compound & space group & theory & remark & result \\
\hline
rhombohedral Sc2Mg2C & R-3m & r2SCAN & the magnetic order is undecided & largest local moment 0.10 μ_B; magnetic polarization J 0.07 T; absolute spin polarisation at the Fermi level 5 % \\
tetragonal Ta5Mo4Fe & P4/mmm & r2SCAN & the magnetic order is undecided & largest local moment 1.82 μ_B; magnetic polarization J 0.00 T; absolute spin polarisation at the Fermi level 0.00 %; energy by which FM order is favored over the best competing order -2 meV per magnetic atom \\